Calculated properties

HSE06 ΔSCF on r2SCAN+rVV10 geometries predicts that a Cl atom (bonded to Hf) of intact adsorbed HfCl4 on bare amorphous InGaZnO4 (coverage 0.86 per nm²) (remark: its lab check passed, but had no case like this; one small patch, and a learned potential made the glass) has an E_B(Cl 2p3/2) (adsorbate-free surface E_vac = 0, calibrated to one experimental line) of 204.31 eV.
transition-state theory on HSE06-D3(BJ)//r2SCAN+rVV10 with a CCSD(T) cluster correction gives the reaction O-SiH3* + NH2 → O-SiH2* + NH3 (hydrogen abstraction by a radical; following O-H* + SiH3(NiPr2) → O-SiH3* + HNiPr2; the grafted Si is bonded to one O of the surface) on hydroxylated α-cristobalite SiO2(101) (single silanols, 4.9 OH/nm²) (cell area 1.63 nm²) (remark: not checked against measurements; depends by tenths of an eV on whether the radical is hydrogen-bonded; depends on whether the radical takes a hydrogen bond) a log10 of the number of barrier crossings per second per free site from the gas at 1 Torr and 100 °C of 1.6, a log10 of the number of barrier crossings per second per free site from the gas at 1 Torr and 200 °C of 1.6, a log10 of the number of barrier crossings per second per free site from the gas at 1 Torr and 300 °C of 1.7, a log10 of the number of barrier crossings per second per free site from the gas at 1 Torr and 400 °C of 1.8, a log10 k for the surface reaction of the adsorbed reactant (k in s⁻¹, 100 °C) of 5.8 and a log10 k for the surface reaction of the adsorbed reactant (k in s⁻¹, 200 °C) of 6.9.
HSE06-D3(BJ)//r2SCAN+rVV10 predicts that the etch step (*N)2(*NH)SiF + HF(g) → (*N)2SiF2 + *NH2 (HF breaking the Si-N back bond (to *NH), with a neighbouring group of the surface as the proton's relay) on a-Si3N4 surface at coverages of 4.3 nm⁻² for NH2 and 4.3 nm⁻² for NH (at the silicon atom that originally has one 1.61 Å Si-F bond and 1.70, 1.78 and 1.82 Å Si-N bonds, losing the 1.70 Å bond, 1.16 nm² per cell) (remark: not checked against measurements; one patch of a glass that a learned potential made; one site of one small amorphous model; the surface is metastable, as it has a lower form) has a pre-reaction adsorption energy (negative = favorable) of -0.65 eV.
RPBE//r2SCAN+rVV10 gives the reaction C4H10O3P* + H2O → BuPO3H2 + OH* at a full inhibitor layer of butylphosphonic acid (bound by BuPO3H2 → PC4H10O3* + ½ H2; 5.7 per nm²) on Ru(0001) (clean surface) (surface cell area 1.57 nm²) (remark: r2SCAN+rVV10 missed its lab check on layers' densities and losses; a higher saddle may lie on the way; a lower path may exist; includes a rearrangement of the surface) an energy barrier with respect to the adsorbed state of 2.48 eV.
harmonic transition-state theory on r2SCAN+rVV10//rev-vdW-DF2 predicts that the reaction MoH2(Cp)* → MoH(Cp)* + H* on Mo(110) (remark: the same calculation in rev-vdW-DF2 missed its lab check on barriers) has a log10 of the forward rate constant in s⁻¹ at 200 °C of 9.7, a log10 of the forward rate constant in s⁻¹ at 300 °C of 10.3, a log10 of the forward rate constant in s⁻¹ at 400 °C of 10.8 and a log10 of the reverse rate coefficient in s⁻¹ per surface site at 300 °C, for unit coverages of the reacting species of 8.6.
rev-vdW-DF2 gives C2H6 adsorbed on Ir(111) (remark: this method missed its lab check) an adsorbate binding energy (negative = attractive) of -0.27 eV and a formation energy relative to CH4(g) and H2(g) of 0.45 eV.
rev-vdW-DF2//r2SCAN+rVV10 predicts that the reaction Hf* + TMEDA(g) → Hf(TMEDA)* (TMEDA = tetramethylethylenediamine) at a top Hf atom (originally bonded to 5 F and 1 O) on non-crystalline HfO2 with 6.7 F atoms per square nanometre (1.19 nm² supercell) (remark: not checked against measurements; a state may be metastable; one patch of a glass that a learned potential made; the surface is metastable, as it has a lower form) has an energy change on ligand uptake of -1.78 eV.
GGA-PBEsol predicts that Pd at the Cu/β-Si3N4 coincidence phase boundary, (111) plane of Cu against (0001) plane of β-Si3N4 (solute coverage 1 atom per 0.50 nm², 9:1 coincidence cell, 0° rotation, Si3N4 strained -0.3% and -0.3%) (remark: the same calculation in r2SCAN missed its lab check; an idealized interface, with no sites tried inside the Si3N4; the conductor would break within itself first; the fracture surfaces are metastable; includes a transfer of charge that parted faces wouldn't have) has a Rice-Wang change in cleavage work per impurity atom (negative when embrittling), impurity left on the Si3N4 side of the cleaved interface of 0.41 eV.
PBEsol ΔSCF on r2SCAN+rVV10 geometries gives a surface O atom (bonded to 2 Al, and to Si of the adsorbate; 0.4 Å above the adsorbate-free surface's top heavy atom) beside reacted SiMe3(OH) (split into C2H7OSi (on Al and O) and CH3 (on Al)) on bare alpha-Al2O3 (0001) (surface coverage 0.73 nm⁻²) (remark: its lab check passed, but had no case like this; other products may be lower) an E_B(O 1s) (adsorbate-free surface E_vac = 0, calibrated to one experimental line) of 536.81 eV and an oxygen 1s core-electron binding energy shift (ΔCEBE) from the same level in the substrate of 1.35 eV.
ωB97X-D3(BJ) predicts that gaseous SnF4(NMe3) (name: tetrafluoro(trimethylamine)tin) has a net atomic charge of tin in the Hirshfeld scheme of 0.79 e, a least positive Hirshfeld partial charge among the fluorine atoms of -0.29 e, a most positive stockholder (Hirshfeld) charge of any F atom of -0.28 e and a Hirshfeld charge on the trimethylamine ligand of 0.35 e.
RPA+rSE@PBEsol//r2SCAN+rVV10 gives BCl3 adsorbed on Si(100)-(2×1), with one OH and one H on each dimer, and every OH on the same side of the row (coverage 0.85 per nm², intact) (remark: not checked against measurements; at best metastable, as a reacted form is lower in r2SCAN+rVV10) an electronic adsorption energy ΔE_ads, exothermic negative of -1.08 eV.
r2SCAN+rVV10 predicts that the band of the O-H stretch of hydrogen-bonded OH2 bonded to Ga (the highest in wavenumber of 5 such; one mode per cell) on (3 OH + H2O)/GaN(0001) with one adsorbate atop every surface Ga (1.0 nm² surface cell) (remark: the slab has an unscreened polarization field) has a vibrational frequency in the harmonic approximation of 3286 cm-1 and a vibrational wavenumber in the harmonic approximation with hydrogen exchanged for deuterium of 2396 cm-1.